DFT results

DD-RSH-CAM predicts that B substituting for Ga (B_Ga) in ZnInGaO4 in #160 has a B–O nearest-neighbour bond length for charge +2 of 1.45 Å, a distance of the B atom from the lattice site, charge +2 of 0.51 Å, a B–O nearest-neighbour bond length for charge +1 of 1.47 Å, a distance of the B atom from the lattice site, charge +1 of 0.45 Å, a B–O nearest-neighbour bond length for charge 0 of 1.48 Å and a distance of the B atom from the lattice site, charge 0 of 0.44 Å.
scalar-relativistic r2SCAN gives an isolated pair of neutral P and Sr atoms (lowest electronic state found, positive if the Sr end is positive) a dipole moment function μ(R) at R = 0.5 Å of 2.01 D, a dipole moment function μ(R) at R = 0.6 Å of 3.85 D, a dipole moment function μ(R) at R = 0.7 Å of 4.19 D, a dipole moment function μ(R) at R = 0.8 Å of 3.73 D, a dipole moment function μ(R) at R = 0.9 Å of 3.22 D and a dipole moment function μ(R) at R = 1 Å of 3.01 D.
PBEsol gives the band of the C-H stretch of CH3 bonded to Al and Si (one mode per cell) at the reacting site after the step SiMe3(NMe2) → SiMe3* + NMe2* on bare AlN(10-10) (0.9 nm² cell) (remark: not checked against measurements; the product may have lower forms) an infrared band strength per cell for out-of-plane polarisation of 0.0 km/mol.
optB88-vdW//rev-vdW-DF2 gives the reaction AlCl2* → AlCl* + Cl* on Mo(321) (remark: the same calculation in rev-vdW-DF2 missed its lab check) an ETS − EIS, with the adsorbed reactant as initial state of 0.13 eV.
PBE0-D3(BJ) predicts that gaseous [In(OEt)]2 has a permanent dipole moment of 0.10 D, a highest occupied molecular orbital eigenvalue, ε_HOMO of -5.72 eV, a calculated HOMO–LUMO gap of 4.66 eV, a ZPE of 365.7 kJ mol⁻¹, a molar entropy under standard conditions of pressure, 298 K of 477 J/(mol K) and a harmonic wavenumber of the most intense infrared absorption of 1132 cm-1.
ωB97X-D3(BJ) predicts that gaseous HfOCl⁻ (singlet, anion of: chlorooxohafnium) has an E_ZPE of 0.083 eV.
DD-PBE0 gives self-trapped holes (a peroxide at charge +2) in amorphous In-Ga oxide (In:Ga = 1:1) (on atoms within a few Å of an O site at the top of the valence band, originally bonded to Ga at 1.87 Å, In at 2.04 Å, In at 2.23 Å, Fermi level at the conduction band minimum, against the perfect film) (remark: a learned potential made the glass; not checked against measurements, and a related check on crystals missed; a single hole may be bound too weakly; one site in one model; a lower form of another sort isn't counted) a formation energy in charge state +1 of 1.96 eV.
PBEsol on HSE06 geometries gives N on O's site in monoclinic ZrO2 in P21/c (charge +2, spin 1/2, on the O site with 3 Zr at a mean 2.09 Å, about C1 symmetry, nucleus: Zr with 7 O at 2.07 to 2.30 Å, 3.13 Å from the atom with the most spin) a ⁹¹Zr quadrupole coupling constant CQ of -43.6 MHz and a Voronoi spin population of the atom of 0.009 electrons.